| Crystal | Symmetry | Case | Method | Remark | Result |
|---|---|---|---|---|---|
| YScTeO6 | P-31c | at a temperature of 600 K | r2SCAN | - | lattice thermal conductivity (kL) 4.7 W m-1 K-1; lattice thermal conductivity κl in the absence of isotopic disorder 4.7 W m-1 K-1; lattice thermal conductivity at a grain size of 100 nm 3.5 W m-1 K-1; lattice heat diffusivity 1.6 mm²/s; volumetric heat capacity at constant volume 2.95 MJ/(m³ K); heat-capacity-weighted anharmonic phonon linewidth as a percentage of frequency 2.6 |
| Na4La3CeS8 | R-3m | at 600 K | r²SCAN+rVV10 | - | κL along a 2.0 W m-1 K-1; LTC along the b-axis 2.0 W m-1 K-1; lattice thermal conductivity along [001] 1.1 W m-1 K-1 |
| TiRu3O8 | Immm | at a temperature of 300 K | r2SCAN | metallic, and in good metals electrons carry most of the heat; the lattice part leaves out scattering by electrons, so may be too high | lattice thermal conductivity (kL) 18 W m-1 K-1; lattice thermal conductivity κl in the absence of isotopic disorder 18 W m-1 K-1; lattice thermal conductivity at a grain size of 100 nm 10 W m-1 K-1; lattice heat diffusivity 6.2 mm²/s; volumetric heat capacity at constant volume 2.90 MJ/(m³ K); heat-capacity-weighted anharmonic phonon linewidth as a percentage of frequency 1.3 |
| Mg5Te4S | I-4m2 | at 300 K | r²SCAN+rVV10 | - | κL along a 8.6 W m-1 K-1; LTC along the b-axis 8.6 W m-1 K-1; lattice thermal conductivity along [001] 5.6 W m-1 K-1 |
| Gd3BiO7 | P-1 | at a temperature of 600 K | r2SCAN | - | κL along a 1.8 W m-1 K-1; LTC along the b-axis 1.8 W m-1 K-1; lattice thermal conductivity along [001] 2.0 W m-1 K-1 |
| calcite-type GaBO3 | - | at a temperature of 300 K | r2SCAN | - | lattice thermal conductivity (kL) 17 W m-1 K-1; lattice thermal conductivity κl in the absence of isotopic disorder 17 W m-1 K-1; lattice thermal conductivity at a grain size of 100 nm 11 W m-1 K-1; lattice heat diffusivity 5.8 mm²/s; volumetric heat capacity at constant volume 2.93 MJ/(m³ K); heat-capacity-weighted anharmonic phonon linewidth as a percentage of frequency 1.1 |
| ZnS | P3m1 | at a temperature of 600 K | r2SCAN | - | lattice thermal conductivity (kL) 13 W m-1 K-1; lattice thermal conductivity κl in the absence of isotopic disorder 14 W m-1 K-1; lattice thermal conductivity at a grain size of 100 nm 6.1 W m-1 K-1; lattice heat diffusivity 6.5 mm²/s; volumetric heat capacity at constant volume 2.06 MJ/(m³ K); heat-capacity-weighted anharmonic phonon linewidth as a percentage of frequency 4.0 |
| Ca2Hf7O16 | R-3 | at a temperature of 300 K | r2SCAN | - | κL along a 4.7 W m-1 K-1; LTC along the b-axis 4.7 W m-1 K-1; lattice thermal conductivity along [001] 4.5 W m-1 K-1 |